First-principles data

Compound; Space group; Theory; Remark; Volume per atom [Å³/atom]
TiVS2Se2; P-3m1; DFT (LDA); doubtful; 17.6